Computed values

Ba2Ag3AuGa4 (P-4m2, no. 115), gold-197 Mössbauer spectra by r2SCAN -> Mössbauer quadrupole splitting of gold 1.48 mm/s, principal EFG component Vzz at the Au site 13.9 ×10²¹ V/m², (Vxx − Vyy)/Vzz at the Au site 0.00
amorphous Fe68Co22B10 by r2SCAN (remark: a learned potential made the glass) -> elastic modulus 140.563 GPa
Ni3VSe2S2 (Cmm2, no. 35) by r2SCAN with spin–orbit coupling -> m_orb(V) for M ∥ b 0.001 μB, m_orb(Se) for M ∥ b 0.003 μB, orbital contribution to the V magnetic moment with spins oriented along the c axis -0.002 μB, orbital contribution to the Se magnetic moment with spins oriented along the c axis 0.003 μB
LaB6(111)–Au(111) interface by r2SCAN+rVV10 -> contact angle (CA) 66 deg
Ca3Fe2N4 (Imm2, no. 44) by r2SCAN with spin–orbit coupling -> magnetocrystalline anisotropy constant 0.12 MJ/m³, magnetic anisotropy energy (MAE) 0.054 meV per magnetic atom
Ag14AuTe (Amm2, no. 38) by r2SCAN -> principal EFG component Vzz at the Au site -7.87 ×10²¹ V/m², (Vxx − Vyy)/Vzz at the Au site 0.51, magnitude of the Au quadrupole coupling constant 104 MHz, Au NQR frequency ν_NQR (highest line) 54.3 MHz
ScVCo2Sb2 (Pmn2_1, no. 31) by r2SCAN -> polaron-renormalized hole effective mass 1.5 m_e
C20H22AuF6N2O6Sb (P-1, no. 2), gold-197 Mössbauer spectra by r2SCAN+rVV10 -> Mössbauer quadrupole splitting of gold -6.65 mm/s, principal EFG component Vzz at the Au site -62.2 ×10²¹ V/m², (Vxx − Vyy)/Vzz at the Au site 0.20
CeAc2CuS5 (Cmc2_1, no. 36) by r2SCAN -> number of electrons in occupied 5f states per Ac atom 0.4, barycentre of the filled part of the Ac 5f band referenced to the Fermi energy -3.19 eV, number of electrons in occupied 3p states per S atom 4.7, barycentre of the filled part of the S 3p band referenced to the Fermi energy -3.47 eV
Hg5Te4Se (R3m, no. 160) by r2SCAN with spin–orbit coupling (remark: The undoped crystal's own electrons and holes change the coefficient by 10 μV/K or more up to 10¹⁹ per cm³ at 300 K, up to 10²⁰ at 600 K and up to 10²⁰ at 900 K, and the second set's often at heavier doping and lower temperature too. Those values, of which some even have their sign reversed, hang on the overlap, and on giving electrons and holes the same relaxation time. r2SCAN can close a real gap. HSE06 gives these bands no gap) -> intrinsic S at 300 K -1 μV/K
Y2Ni3AgSn4 (P-4m2, no. 115) by r2SCAN -> single-crystal elastic constant C44 19.0 GPa
CdSO4·H2O (P2_1/c, no. 14), Li_Cd defect, defect formation energy minimized over growth conditions by r2SCAN with HSE06 band edges (remark: further charges may be stable) -> defect formation enthalpy with the Fermi energy at midgap 0.14 eV